LiCN (lithium cyanide) in P6_3mc | HSE06 | calculated Eg 6.64 eV
PdNiK2F6 in P4/mmm | HSE06 | calculated Eg 3.56 eV
Mg2GeO4 in Fd-3m | HSE06 | calculated Eg 5.19 eV [experiment: Mg2GeO4 (spinel, Fd-3m): optical gap = 5.1 eV (film, spectroscopic ellipsometry)]
MgLu2O4 in Pbam | HSE06 | calculated Eg 4.47 eV
Pd2RbS2 in P-6m2 | HSEsol | calculated Eg 1.62 eV
RhBaB in P4/nmm | r2SCAN+rVV10 | calculated Eg 0.00 eV
Nb3Mo3Si2 in R32 | r2SCAN | calculated Eg 0.00 eV
Ba2MnBi2 in Ibam | HSE06 | calculated Eg 1.03 eV
CoYB2 in Pnma | r2SCAN | calculated Eg 0.11 eV
Co2TlSbO6 in C2/m | r2SCAN+rVV10 | calculated Eg 1.80 eV
Ni2CaBa2Tl2O8 in I4/mmm | r2SCAN | calculated Eg 0.00 eV
NiLi3F6 in C2/m | r2SCAN+U | calculated Eg 1.68 eV
BeMgH4 in Cmcm | HSE06 | calculated Eg 4.09 eV
PbAgSm in P6_3mc | r2SCAN (remark: 4f levels left out) | calculated Eg 0.00 eV
Rb2PH2 in Cm, start: HSE06 | GW (G0W0 from HSE06) | calculated Eg 3.15 eV
CoNi2F6 in P4_2/mnm | HSE06 | calculated Eg 5.13 eV
BiLi3O4 in P2/c | PBE | calculated Eg 1.52 eV
InCo6La12 in Im-3 | r2SCAN | calculated Eg 0.00 eV
Cs2Mo6Te3S3 in P-62m | HSE06 | calculated Eg 0.08 eV
TlPdCrF6 in Pmmm | r2SCAN+U | calculated Eg 1.30 eV
Sc6CdZnN2 in Fm-3m | r2SCAN | calculated Eg 0.00 eV
ReF4 (rhenium(IV) fluoride) in I4/m | r2SCAN | calculated Eg 2.03 eV
Be4LaNaN4 in I422 | r2SCAN | calculated Eg 2.24 eV
FeTaO4 in I41md | r2SCAN+U | calculated Eg 2.52 eV